Calculated properties

| Crystal | System | Theory | Remark | Excess stress per face along the cell's 5.01 Å edge (positive if tensile) [N/m] | Excess stress per face perpendicular to the cell's 5.01 Å edge (positive if tensile) [N/m] | Magnitude of the shear excess stress per face along the cell's 5.01 Å edge [N/m] |
|---|---|---|---|---|---|---|
| isolated slab with 8 metal-atom layers built from bulk ferroelectric Pca21 HfO2 in the (101) orientation | polar axis ∥ c, 1 O removed and 1 NH put in instead at each surface of a 36 Å² cell | r²SCAN+rVV10 | not checked against measurements; includes the effect of the field from its faces' net charge; it may have no barrier to the lower form; only metastable | -3.39 | 2.18 | 0.32 |